Calculated properties

DFT (PBEsol) gives Sc2NbB6 [P6/mmm] (+1.8% shear strain between [11-20] and [1-100]) a density of states within about 0.2 eV of the Fermi level of 0.181 states/eV per atom, an energy relative to the unstrained cell of 2.534 meV/atom and a shear stress of 4.834 GPa.

r2SCAN meta-GGA predicts that BaNi2Ga [P63/mmc] has a density of states within about 0.2 eV of the Fermi level of 0.536 states/eV per atom.